{"compound": "monoclinic Mg2PbSe4Zn", "space_group": "Pm, monoclinic", "system": "keeping the PbCd2ZnSe4 lattice", "method": "HSE06 hybrid DFT", "average nearest-neighbor distance [Å]": 2.594, "⟨d⟩ from the Mg site to its 4 NNs [Å]": 2.627}
{"compound": "monoclinic Al2Ba2Cd3Si2Zn", "space_group": "C2, monoclinic", "method": "PET-OMAD-S (machine-learned potential)", "formation energy from the elements [eV/atom]": -0.28}
{"compound": "Ca2Hf3O8", "space_group": "C2/m", "method": "SevenNet-l3i5 (machine-learned potential)", "cell volume per atom [Å³ per atom]": 14.3}
{"compound": "tetragonal AgAu3Ni2", "space_group": "P4/mmm, tetragonal", "method": "HSE06 hybrid DFT", "remark": "doubtful: the cell isn't fully relaxed", "K_0 [GPa]": 123}